Simulation summary

With RPBE//r2SCAN+rVV10, we obtain for the etch step (*Si)SiCl3 + Cl(g) → *Si• + SiCl4(g) (Cl• breaking the last Si-Si back bond; once the site has reacted with 2 Cl2) on (2×1) Si(100) with Cl on every dimer atom, one each (A = 1.18 nm² per surface cell) (remark: r2SCAN+rVV10 missed its lab check on barriers; includes the strain of a crowded layer; its electronic state is in doubt; semilocal DFT tends to lower or remove radicals' barriers) an ETS − E_products(ads) of 6.09 eV.